Within PBEsol, Ti2VSi3 in Amm2 (+0.5% biaxial strain in the (010) plane) is found to have an electronic density of states near the Fermi level (within about 0.2 eV) of 0.650 states/eV per atom, a total energy per atom referenced to zero strain of 0.459 meV per atom and an avg. in-plane stress (+ = tension) of 1.081 GPa.
Within PBEsol+SOC, Eu4Sb2O in I4/mmm is found to have an electronic density of states near the Fermi level (within about 0.2 eV) of 1.628 states/eV per atom, a maximum site-projected spin moment of 6.594 μB and a magnitude of the largest atomic orbital magnetic moment of 0.285 μB.
MnIr3Al2 in P-3m1 (at 10 GPa) was studied in vdW-DF-C09, where its electronic density of states near the Fermi level (within about 0.2 eV) equals 0.339 states/eV per atom, its degree of spin polarisation around E_F equals 93.85 % and its maximum site-projected spin moment equals 3.381 μB.
Mn2Rh3P in P-3m1 was studied in r²SCAN, where its electronic density of states near the Fermi level (within about 0.2 eV) equals 0.293 states/eV per atom, its degree of spin polarisation around E_F equals 89.61 % and its maximum site-projected spin moment equals 3.844 μB.
Ce3Ni2B2N3 in I4/mmm (+1% biaxial strain in the (001) plane) was studied in r2SCAN+SOC, where its electronic density of states near the Fermi level (within about 0.2 eV) equals 1.059 states/eV per atom.
Within r²SCAN, NbNi2 in Immm is found to have an electronic density of states near the Fermi level (within about 0.2 eV) of 0.701 states/eV per atom and a mean Fermi velocity ⟨v_F⟩ of 3.961 10⁵ m/s.
Within r2SCAN+D3(BJ), 2H-NbS2 (+1% uniaxial strain along [11-20]) is found to have an electronic density of states near the Fermi level (within about 0.2 eV) of 0.894 states/eV per atom, a total energy per atom referenced to zero strain of 0.886 meV per atom and a uniaxial stress (tension positive) of 1.571 GPa.
Co3PdPt2 in Amm2 (on the lattice of Co3PdNi2) was studied in HSE06, where its electronic density of states near the Fermi level (within about 0.2 eV) equals 0.400 states/eV per atom, its degree of spin polarisation around E_F equals -53.19 % and its maximum site-projected spin moment equals 2.178 μB.